{"compound": "InGaZnO₄ quenched into the amorphous state at 270 K ps⁻¹", "system": "O atom (neighbours Zn at 1.85 Å (which has 4 O), Ga at 2.05 Å (6 O), In at 2.07 Å (6 O), Zn at 2.10 Å (6 O); H at 2.22 Å; 2.22 Å from the defect) at interstitial H (charge -1; as H on metal; nearest metals Ga at 1.5 Å, Zn at 2.5 Å, In at 2.6 Å, Zn at 2.9 Å and In at 3.3 Å)", "method": "DFT (r2SCAN)", "remark": "not checked against measurements; a learned potential made the glass; usually not the lowest form at this charge; without the cell's charged background, about 0.2 eV higher per unit of positive charge; with the core hole its sign may differ", "initial-state O 1s core-level binding energy shift relative to the O average in the defect-free film [eV]": -0.55, "initial-state contribution to the O 1s binding energy shift, referenced to the same atom with no defect present [eV]": -0.72}
{"compound": "a-GaZnO (Ga:Zn = 2:1)", "system": "O atom (bonded to 3 Ga; to 2 Ga and 1 Zn without the defect; 3.40 Å from the defect) at an O vacancy holding one H (charge -1; as H on metal; the missing O was bonded to 2 Ga and 1 Zn; nearest metals Ga at 1.3 Å, Ga at 2.0 Å, Zn at 2.1 Å, Ga at 3.1 Å and Ga at 3.3 Å)", "method": "DFT (r2SCAN)", "remark": "not checked against measurements; a learned potential made the glass; metals trap two of the electrons, and in HSE06 such forms are almost never as stable as charge +1; without the cell's charged background, about 0.2 eV higher per unit of positive charge; with the core hole its sign may differ", "initial-state O 1s core-level binding energy shift relative to the O average in the defect-free film [eV]": 0.43, "initial-state contribution to the O 1s binding energy shift, referenced to the same atom with no defect present [eV]": -0.45}
{"compound": "non-crystalline In–Ga–Zn oxide with [In]:[Ga]:[Zn] = 5:1:3", "system": "O atom (bonded to 1 In and 3 Zn; 3.24 Å from the defect) at an O vacancy holding one H (charge +1; as H on metal; the missing O was bonded to 1 Ga and 2 Zn; nearest metals Ga at 1.8 Å, Zn at 2.0 Å, Zn at 2.3 Å, Zn at 2.9 Å and Zn at 3.2 Å)", "method": "DFT (r2SCAN)", "remark": "not checked against measurements; a learned potential made the glass; without the cell's charged background, about 0.2 eV higher per unit of positive charge; with the core hole its sign may differ", "initial-state O 1s core-level binding energy shift relative to the O average in the defect-free film [eV]": -0.14, "initial-state contribution to the O 1s binding energy shift, referenced to the same atom with no defect present [eV]": 0.03}
{"compound": "amorphous In-Zn oxide (In:Zn = 1:3)", "system": "O atom (bonded to 4 Zn; 3.98 Å from the defect) at an O vacancy (charge +2; the missing O was bonded to 1 In and 4 Zn; nearest metals Zn at 2.0 Å, Zn at 2.0 Å, In at 2.3 Å, Zn at 2.8 Å and Zn at 2.9 Å)", "method": "DFT (r2SCAN)", "remark": "not checked against measurements; a learned potential made the glass; without the cell's charged background, about 0.2 eV higher per unit of positive charge; with the core hole its sign may differ", "initial-state O 1s core-level binding energy shift relative to the O average in the defect-free film [eV]": 0.53, "initial-state contribution to the O 1s binding energy shift, referenced to the same atom with no defect present [eV]": 0.13}
{"compound": "Ga₂O₃ with an amorphous structure", "system": "O atom (bonded to 3 Ga; 3.21 Å from the defect) at an O vacancy (charge 0; the missing O was bonded to 3 Ga; nearest metals Ga at 1.5 Å, Ga at 1.6 Å, Ga at 2.5 Å, Ga at 3.3 Å and Ga at 3.3 Å)", "method": "DFT (r2SCAN)", "remark": "not checked against measurements; a learned potential made the glass; with the core hole its sign may differ", "initial-state O 1s core-level binding energy shift relative to the O average in the defect-free film [eV]": 0.14, "initial-state contribution to the O 1s binding energy shift, referenced to the same atom with no defect present [eV]": 0.43}
{"compound": "a-GaZnO (Ga:Zn = 1:2)", "system": "O atom (bonded to 2 Ga and 1 Zn; 2.76 Å from the defect) at interstitial H (charge -1; as a hydroxyl; nearest metals Zn at 2.4 Å, Ga at 2.5 Å, Zn at 2.5 Å, Zn at 2.5 Å and Ga at 3.0 Å)", "method": "DFT (r2SCAN)", "remark": "not checked against measurements; a learned potential made the glass; metals trap two of the electrons, and in HSE06 such forms are almost never as stable as charge +1; without the cell's charged background, about 0.2 eV higher per unit of positive charge; with the core hole its sign may differ", "initial-state O 1s core-level binding energy shift relative to the O average in the defect-free film [eV]": -0.04, "initial-state contribution to the O 1s binding energy shift, referenced to the same atom with no defect present [eV]": -0.09}
{"compound": "amorphous In-Ga oxide (In:Ga = 3:1)", "system": "O atom (bonded to 1 In and 2 Ga; to 2 In and 2 Ga without the defect; 2.94 Å from the defect) at an O vacancy (charge +2; the missing O was bonded to 2 In and 1 Ga; nearest metals In at 2.5 Å, In at 2.6 Å, Ga at 2.9 Å, Ga at 3.1 Å and In at 3.5 Å)", "method": "DFT (r2SCAN)", "remark": "not checked against measurements; a learned potential made the glass; without the cell's charged background, about 0.2 eV higher per unit of positive charge; with the core hole its sign may differ", "initial-state O 1s core-level binding energy shift relative to the O average in the defect-free film [eV]": 0.22, "initial-state contribution to the O 1s binding energy shift, referenced to the same atom with no defect present [eV]": -0.20}
{"compound": "non-crystalline In–Ga–Zn oxide with [In]:[Ga]:[Zn] = 10:1:1", "system": "O atom (neighbours In at 2.12 Å (which has 5 O), In at 2.18 Å (6 O), In at 2.26 Å (6 O); 2.78 Å from the defect) at interstitial H (charge -1; as H on metal; nearest metals In at 1.9 Å, In at 2.3 Å, In at 2.9 Å, Ga at 3.1 Å and Ga at 3.4 Å)", "method": "DFT (r2SCAN)", "remark": "not checked against measurements; a learned potential made the glass; usually not the lowest form at this charge; without the cell's charged background, about 0.2 eV higher per unit of positive charge; with the core hole its sign may differ", "initial-state O 1s core-level binding energy shift relative to the O average in the defect-free film [eV]": -0.25, "initial-state contribution to the O 1s binding energy shift, referenced to the same atom with no defect present [eV]": -0.25}
{"compound": "amorphous In-Ga-Zn oxide (In:Ga:Zn = 2:2:1)", "system": "O atom (bonded to 1 In, 1 Ga and 1 Zn; 3.31 Å from the defect) at interstitial H (charge -1; as a hydroxyl; nearest metals Ga at 2.4 Å, Zn at 2.4 Å, Ga at 2.6 Å, In at 2.8 Å and Zn at 2.9 Å)", "method": "DFT (r2SCAN)", "remark": "not checked against measurements; a learned potential made the glass; it may ionize in a larger cell; metals trap two of the electrons, and in HSE06 such forms are almost never as stable as charge +1; without the cell's charged background, about 0.2 eV higher per unit of positive charge; with the core hole its sign may differ", "initial-state O 1s core-level binding energy shift relative to the O average in the defect-free film [eV]": 0.16, "initial-state contribution to the O 1s binding energy shift, referenced to the same atom with no defect present [eV]": 0.18}
{"compound": "In₂O₃ with an amorphous structure", "system": "O atom (bonded to 3 In; to 4 In without the defect; 2.72 Å from the defect) at interstitial H (charge -1; as a hydroxyl; nearest metals In at 2.6 Å, In at 2.7 Å, In at 2.7 Å, In at 2.8 Å and In at 2.9 Å)", "method": "DFT (r2SCAN)", "remark": "not checked against measurements; a learned potential made the glass; it may ionize in a larger cell; metals trap two of the electrons, and in HSE06 such forms are almost never as stable as charge +1; without the cell's charged background, about 0.2 eV higher per unit of positive charge; with the core hole its sign may differ", "initial-state O 1s core-level binding energy shift relative to the O average in the defect-free film [eV]": 0.06, "initial-state contribution to the O 1s binding energy shift, referenced to the same atom with no defect present [eV]": 0.13}
{"compound": "non-crystalline In–Ga–Zn oxide with [In]:[Ga]:[Zn] = 2:3:1", "system": "O atom (bonded to 2 Ga and 1 Zn; to 1 In and 2 Ga without the defect; 3.13 Å from the defect) at an O vacancy holding one H (charge -1; as H on metal; the missing O was bonded to 2 In and 1 Ga; nearest metals Ga at 1.8 Å, In at 2.2 Å, In at 2.2 Å, Ga at 3.4 Å and In at 3.5 Å)", "method": "DFT (r2SCAN)", "remark": "not checked against measurements; a learned potential made the glass; it may ionize in a larger cell; metals trap two of the electrons, and in HSE06 such forms are almost never as stable as charge +1; includes a lasting rearrangement of the glass; without the cell's charged background, about 0.2 eV higher per unit of positive charge; with the core hole its sign may differ", "initial-state O 1s core-level binding energy shift relative to the O average in the defect-free film [eV]": -0.55, "initial-state contribution to the O 1s binding energy shift, referenced to the same atom with no defect present [eV]": -0.29}
{"compound": "a-GaZnO (Ga:Zn = 1:1)", "system": "O atom (bonded to 2 Ga and 1 Zn; 3.26 Å from the defect) at interstitial H (charge -1; as H on metal; nearest metals Ga at 1.6 Å, Ga at 2.2 Å, Ga at 3.0 Å, Zn at 3.1 Å and Zn at 3.3 Å)", "method": "DFT (r2SCAN)", "remark": "not checked against measurements; a learned potential made the glass; usually not the lowest form at this charge; without the cell's charged background, about 0.2 eV higher per unit of positive charge; with the core hole its sign may differ", "initial-state O 1s core-level binding energy shift relative to the O average in the defect-free film [eV]": -0.08, "initial-state contribution to the O 1s binding energy shift, referenced to the same atom with no defect present [eV]": 0.01}
{"compound": "non-crystalline In–Ga–Zn oxide with [In]:[Ga]:[Zn] = 2:1:3", "system": "O atom (bonded to 3 In and 1 Zn; 2.52 Å from the defect) at an O vacancy holding one H (charge +1; as H on metal; the missing O was bonded to 1 In and 2 Zn; nearest metals Zn at 2.0 Å, Zn at 2.2 Å, In at 2.5 Å, Zn at 3.0 Å and In at 3.1 Å)", "method": "DFT (r2SCAN)", "remark": "not checked against measurements; a learned potential made the glass; without the cell's charged background, about 0.2 eV higher per unit of positive charge; with the core hole its sign may differ", "initial-state O 1s core-level binding energy shift relative to the O average in the defect-free film [eV]": -0.16, "initial-state contribution to the O 1s binding energy shift, referenced to the same atom with no defect present [eV]": -0.12}
{"compound": "a-InZnO (In:Zn = 1:1)", "system": "O atom (bonded to 3 In and 1 Zn; 2.84 Å from the defect) at an O vacancy (charge +2; the missing O was bonded to 1 In and 3 Zn; nearest metals Zn at 2.3 Å, Zn at 2.3 Å, Zn at 2.5 Å, In at 2.5 Å and Zn at 3.0 Å)", "method": "DFT (r2SCAN)", "remark": "not checked against measurements; a learned potential made the glass; without the cell's charged background, about 0.2 eV higher per unit of positive charge; with the core hole its sign may differ", "initial-state O 1s core-level binding energy shift relative to the O average in the defect-free film [eV]": -0.09, "initial-state contribution to the O 1s binding energy shift, referenced to the same atom with no defect present [eV]": 0.53}
{"compound": "a-InGaO (In:Ga = 1:5)", "system": "O atom (bonded to 3 Ga; 2.80 Å from the defect) at interstitial H (charge -1; as H on metal; nearest metals Ga at 1.5 Å, Ga at 2.8 Å, Ga at 3.1 Å, Ga at 3.3 Å and In at 3.4 Å)", "method": "DFT (r2SCAN)", "remark": "not checked against measurements; a learned potential made the glass; usually not the lowest form at this charge; without the cell's charged background, about 0.2 eV higher per unit of positive charge; with the core hole its sign may differ", "initial-state O 1s core-level binding energy shift relative to the O average in the defect-free film [eV]": -0.34, "initial-state contribution to the O 1s binding energy shift, referenced to the same atom with no defect present [eV]": -0.13}
{"compound": "non-crystalline In–Ga–Zn oxide with [In]:[Ga]:[Zn] = 2:1:1", "system": "O atom (bonded to 2 In, 1 Ga and 1 Zn; 3.71 Å from the defect) at interstitial H (charge -1; as H on metal; nearest metals In at 1.9 Å, In at 1.9 Å, In at 2.9 Å, Zn at 3.3 Å and Ga at 3.4 Å)", "method": "DFT (r2SCAN)", "remark": "not checked against measurements; a learned potential made the glass; usually not the lowest form at this charge; without the cell's charged background, about 0.2 eV higher per unit of positive charge; with the core hole its sign may differ", "initial-state O 1s core-level binding energy shift relative to the O average in the defect-free film [eV]": -0.37, "initial-state contribution to the O 1s binding energy shift, referenced to the same atom with no defect present [eV]": 0.09}
{"compound": "a-InZnO (In:Zn = 2:1)", "system": "O atom (bonded to 2 In and 1 Zn; 1.73 Å from the defect) at interstitial H (charge +1; as a hydroxyl; nearest metals Zn at 2.4 Å, In at 2.7 Å, In at 2.7 Å, Zn at 2.8 Å and In at 2.9 Å)", "method": "DFT (r2SCAN)", "remark": "not checked against measurements; a learned potential made the glass; includes a lasting rearrangement of the glass; without the cell's charged background, about 0.2 eV higher per unit of positive charge; with the core hole its sign may differ", "initial-state O 1s core-level binding energy shift relative to the O average in the defect-free film [eV]": -0.17, "initial-state contribution to the O 1s binding energy shift, referenced to the same atom with no defect present [eV]": 0.18}
{"compound": "non-crystalline In–Ga–Zn oxide with [In]:[Ga]:[Zn] = 1:1:4", "system": "O atom (bonded to 1 In, 2 Ga and 1 Zn; 2.70 Å from the defect) at interstitial H (charge -1; as H on metal; nearest metals Zn at 1.7 Å, In at 1.8 Å, Zn at 2.6 Å, Ga at 3.2 Å and Zn at 3.2 Å)", "method": "DFT (r2SCAN)", "remark": "not checked against measurements; a learned potential made the glass; usually not the lowest form at this charge; without the cell's charged background, about 0.2 eV higher per unit of positive charge; with the core hole its sign may differ", "initial-state O 1s core-level binding energy shift relative to the O average in the defect-free film [eV]": 0.20, "initial-state contribution to the O 1s binding energy shift, referenced to the same atom with no defect present [eV]": -0.07}
{"compound": "non-crystalline In–Ga–Zn oxide with [In]:[Ga]:[Zn] = 1:4:1", "system": "O atom (neighbours Ga at 1.82 Å (which has 3 O), Ga at 1.84 Å (4 O); 2.78 Å from the defect) at an O vacancy (charge 0; the missing O was bonded to 1 In and 2 Ga; nearest metals Ga at 1.6 Å, Ga at 1.7 Å, In at 2.0 Å, Ga at 3.0 Å and Ga at 3.3 Å)", "method": "DFT (r2SCAN)", "remark": "not checked against measurements; a learned potential made the glass; with the core hole its sign may differ", "initial-state O 1s core-level binding energy shift relative to the O average in the defect-free film [eV]": -0.24, "initial-state contribution to the O 1s binding energy shift, referenced to the same atom with no defect present [eV]": -0.21}
{"compound": "amorphous In-Ga-Zn oxide (In:Ga:Zn = 3:2:1)", "system": "O atom (bonded to 2 In and 1 Ga; 2.98 Å from the defect) at interstitial H (charge -1; as a hydroxyl; nearest metals Ga at 2.4 Å, In at 2.8 Å, In at 2.9 Å, In at 3.1 Å and Ga at 3.1 Å)", "method": "DFT (r2SCAN)", "remark": "not checked against measurements; a learned potential made the glass; metals trap two of the electrons, and in HSE06 such forms are almost never as stable as charge +1; includes a lasting rearrangement of the glass; without the cell's charged background, about 0.2 eV higher per unit of positive charge; with the core hole its sign may differ", "initial-state O 1s core-level binding energy shift relative to the O average in the defect-free film [eV]": -0.06, "initial-state contribution to the O 1s binding energy shift, referenced to the same atom with no defect present [eV]": -0.16}
{"compound": "amorphous In-Ga-Zn oxide (In:Ga:Zn = 4:2:3)", "system": "O atom (bonded to 3 In and 1 Zn; 2.78 Å from the defect) at an O vacancy (charge 0; the missing O was bonded to 2 In and 1 Ga; nearest metals Ga at 1.6 Å, In at 1.8 Å, In at 1.9 Å, In at 3.1 Å and Ga at 3.3 Å)", "method": "DFT (r2SCAN)", "remark": "not checked against measurements; a learned potential made the glass; with the core hole its sign may differ", "initial-state O 1s core-level binding energy shift relative to the O average in the defect-free film [eV]": 0.31, "initial-state contribution to the O 1s binding energy shift, referenced to the same atom with no defect present [eV]": 0.08}
{"compound": "a-GaZnO (Ga:Zn = 1:5)", "system": "O atom (bonded to 1 Ga and 2 Zn; 3.39 Å from the defect) at an O vacancy holding one H (charge -1; as H on metal; the missing O was bonded to 4 Zn; nearest metals Zn at 1.4 Å, Zn at 1.6 Å, Zn at 1.8 Å, Zn at 2.2 Å and Zn at 3.6 Å)", "method": "DFT (r2SCAN)", "remark": "not checked against measurements; a learned potential made the glass; metals trap two of the electrons, and in HSE06 such forms are almost never as stable as charge +1; without the cell's charged background, about 0.2 eV higher per unit of positive charge; with the core hole its sign may differ", "initial-state O 1s core-level binding energy shift relative to the O average in the defect-free film [eV]": 0.01, "initial-state contribution to the O 1s binding energy shift, referenced to the same atom with no defect present [eV]": 0.18}
{"compound": "amorphous In-Ga-Zn oxide (In:Ga:Zn = 3:1:2)", "system": "O atom (bonded to 2 In, 1 Ga and 1 Zn; 3.04 Å from the defect) at interstitial H (charge -1; as H on metal; nearest metals Zn at 1.8 Å, In at 1.8 Å, Ga at 2.3 Å, Zn at 2.6 Å and In at 3.5 Å)", "method": "DFT (r2SCAN)", "remark": "not checked against measurements; a learned potential made the glass; usually not the lowest form at this charge; without the cell's charged background, about 0.2 eV higher per unit of positive charge; with the core hole its sign may differ", "initial-state O 1s core-level binding energy shift relative to the O average in the defect-free film [eV]": 0.43, "initial-state contribution to the O 1s binding energy shift, referenced to the same atom with no defect present [eV]": 0.17}
{"compound": "a-InZnO (In:Zn = 1:2)", "system": "O atom (bonded to 1 In and 2 Zn; to 2 In and 2 Zn without the defect; 1.59 Å from the defect) at interstitial H (charge -1; as a hydroxyl; nearest metals In at 2.6 Å, Zn at 2.7 Å, In at 2.8 Å, Zn at 2.8 Å and Zn at 2.9 Å)", "method": "DFT (r2SCAN)", "remark": "not checked against measurements; a learned potential made the glass; metals trap two of the electrons, and in HSE06 such forms are almost never as stable as charge +1; includes a lasting rearrangement of the glass; without the cell's charged background, about 0.2 eV higher per unit of positive charge; with the core hole its sign may differ", "initial-state O 1s core-level binding energy shift relative to the O average in the defect-free film [eV]": -0.33, "initial-state contribution to the O 1s binding energy shift, referenced to the same atom with no defect present [eV]": -0.22}